DFT results

H transfer from adsorbed SiHBr2 to the Mo/Si-terminated tetragonal MoSi2(110) surface to give SiBr2* and H* by r2SCAN+rVV10//rev-vdW-DF2 (remark: not checked against measurements) => reaction energy (each species adsorbed separately) 0.05 eV